compound  symmetry  theory  remark  result
La2 O5 Re1  #87  r2SCAN meta-GGA  -  n(O 2p) per atom summed over filled states 4.8; oxygen 2p band centre (filled states only, valence band top at zero) -3.31 eV
C4H12N6NiS2  #14  r2SCAN+rVV10  -  n(Ni 3d) per atom summed over filled states 8.7; nickel 3d band centre (filled states only, valence band top at zero) -1.15 eV; n(C 2p) per atom summed over filled states 2.5; carbon 2p band centre (filled states only, valence band top at zero) -6.27 eV; n(N 2p) per atom summed over filled states 3.6; nitrogen 2p band centre (filled states only, valence band top at zero) -5.85 eV
Ag2 In3 Ti3  #71  r2SCAN meta-GGA  -  bulk modulus K 100 GPa
Na6P4O10·4H2O  #2  r2SCAN meta-GGA  -  stiffness matrix element C11 73.1 GPa; stiffness matrix element C12 30.4 GPa; stiffness matrix element C13 21.7 GPa; stiffness matrix element C22 68.3 GPa; stiffness matrix element C23 25.8 GPa; stiffness matrix element C33 75.6 GPa
Al1 Sb2 Ti8  #12  r2SCAN meta-GGA  -  mean Bader charge on titanium atoms 0.54 e; mean Bader charge on aluminum atoms -1.11 e; mean Bader charge on antimony atoms -1.62 e
Rh1 Sc1 Y1  #62  r2SCAN meta-GGA  -  n(Y 4d) per atom summed over filled states 2.0; yttrium 4d band centre (filled states only, Fermi level at zero) -1.96 eV; n(Sc 3d) per atom summed over filled states 1.8; scandium 3d band centre (filled states only, Fermi level at zero) -1.95 eV; n(Rh 4d) per atom summed over filled states 8.4; rhodium 4d band centre (filled states only, Fermi level at zero) -2.73 eV
B3 Ca4 Dy1 O10  #8  r2SCAN meta-GGA  4f levels left out  hydrostatic pressure coefficient of the energy gap 52.9 meV/GPa; calculated volume deformation potential of the band gap aV -5.84 eV; calculated change in the smallest direct energy gap per unit volumetric strain -5.84 eV; hydrostatic bulk modulus 110 GPa
Fe3 Ir3 Si2  #160  r2SCAN meta-GGA  -  formation energy per atom -0.37 eV atom⁻¹